PET-OMat-S (machine-learned potential) run on ordered ZnS0.5Se0.5 (space group Cm) finished: bulk modulus = 62 GPa
MACE-MPA-0 (machine-learned potential) run on Pb4AlGa3Si4H4 (space group P3m1) (remark: doubtful: it relaxed to a cell whose proportions differ from the given one's by over 8%) finished: bulk modulus = 43 GPa
PBE+D3(BJ) run on CdSiN2 (space group R3m) finished: bulk modulus = 146 GPa
SevenNet-l3i5 (machine-learned potential) run on In3PAs2 (space group I-4m2) finished: bulk modulus = 50 GPa
PET-OMat-S (machine-learned potential) run on SnGeSi4N8 (space group Pm) finished: bulk modulus = 188 GPa
PET-MAD-S 1.6 (machine-learned potential) run on PtZrS2Te2 (space group Cm) finished: bulk modulus = 37 GPa
GGA-PBEsol run on Ga2InAlO6 (space group R3) finished: bulk modulus = 202 GPa
MACE-MPA-0 (machine-learned potential) run on Zr3HfSi3Ge (space group Pm) finished: bulk modulus = 145 GPa